Crystal  Space group  Theory  Volume [Å³ per atom]
thallium silver sulfide TlAgS  P2_13, cubic  r²SCAN+rVV10  24.6